[PBEsol] orthorhombic ZnCdS₂(010) slab in Pmc2₁, 20.6 Å film: IP = 5.85 eV
[PBEsol] diamond cubic elemental silicon(311) slab in Fd3̄m, 9.8 Å film, hydrogen-capped: IP = 4.95 eV
[PBEsol] KAsF6 in C2/m, (001) surface, 12.6 Å film: IP = 9.65 eV
[HSE06] NaSO4 in P-1, (001) surface, 17.3 Å film: IP = 8.54 eV
[HSEsol] LaLi₃As₂, (101̄0)-oriented slab, about 11 Å thick, with Ag for the outermost Li: IP = 5.10 eV
[optPBE-vdW] trigonal Cu₂CeLiP₂(112̄0) slab in P3̄m1, 4.0 Å film: IP = 3.35 eV
[MS1] monoclinic GeSiN₂O(010) slab in Cc, 8.5 Å film: IP = 6.65 eV
[PBEsol] MgCd2Sn2Se5 in R3m, (11-20) surface, 8.1 Å film: IP = 4.94 eV
[HSE06+D3(BJ)] monoclinic HfSSe in C2/m, nanosheet, 1 layer: IP = 6.38 eV
[optPBE-vdW] tetragonal Rb₄OBr₂(001) slab in I4/mmm, 8.5 Å film: IP = 2.56 eV
[r²SCAN] Ag2HgSI2 in Cmc21, (100) surface, 6.8 Å film: IP = 6.18 eV
[HSE06] monoclinic Ti₂AlKO₆(110) slab in C2/c, 13.5 Å film: IP = 6.92 eV
[r²SCAN] monoclinic Ca₂O₂Cl₃(010) slab in C2/m, 8.0 Å film: IP = 6.24 eV
[PBEsol+D3(BJ)] tetragonal Hg₅Se₂Te₃(100) slab in I4̄m2, 4.5 Å film: IP = 5.13 eV
[LDA] SnSSe in P63mc, sheet, 2 layers (remark: doubtful): IP = 6.56 eV
[PBEsol] Ga2AlAs3 in C2, (100) surface, 6.0 Å film: IP = 5.11 eV
[vdW-DF-cx] orthorhombic TiIn₂O₃(100) slab in Pnma, 12.0 Å film: IP = 4.32 eV
[r²SCAN] monoclinic AgPdO₂(100) slab in C2/m, 17.2 Å film: IP = 4.28 eV
[LDA] tetragonal CdKAs(100) slab in P4/nmm, 11.3 Å film: IP = 3.59 eV
[LAK] monoclinic BiSe₂ (bismuth diselenide) in C2/m, nanosheet, 3 layers: IP = 5.05 eV
[r²SCAN] orthorhombic GaNi₂AgF₈(010) slab in Cmmm, 10.1 Å film: IP = 6.23 eV
[r2SCAN+SOC] Ga2Al2NP3 in Cm, (010) surface, 3.7 Å film: IP = 6.11 eV
[r2SCAN+SOC] monoclinic Ga₃InN₂Sb₂(010) slab in Cm, 5.7 Å film: IP = 5.07 eV
[SCAN+rVV10] Mo₃W₂S₂Se₈, Bi_Mo center (site 3 of 3) in a sheet, 1 in 6: IP = 5.07 eV